Simulation summary

When K2SiN2 (No. 139) is calculated with r2SCAN, the calculated density is 2.060 g/cm3, the nearest-neighbor distance averaged over all atoms is 2.081 Å and the average distance between Si and its 2 nearest neighbours is 1.604 Å. We ran HSE06 on Ta3W2N5 (P-6m2) (remark: doubtful: it includes the strain energy of another functional's geometry) and found that its E_form is -0.75 eV per atom. When lithium iridium oxide (LiIrO2) (No. 166) is calculated with PBEsol, the mean atomic volume is 9.8 Å³/atom. When lanthanum ruthenium rhodium boride (LaRuRh2B) (No. 123) is calculated with r2SCAN, the mean density of states in a window of roughly ±0.2 eV centred on E_F is 0.693 states/eV per atom, the direction-averaged Drude plasma frequency is 4.559 eV, the free-carrier plasma energy in the ab plane is 4.311 eV, the intraband plasma frequency ω_p (E ∥ c) is 5.020 eV, the direction-averaged resistivity scaling figure of merit (ρ_0λ) is 11.11 10⁻¹⁶ Ω m² and the in-plane ρλ product is 12.65 10⁻¹⁶ Ω m².